First-principles data

r2SCAN+rVV10 run on (010) HfTi3O8 surface (space group P2/c) finished: surface energy per unit area = 1.17 J m-2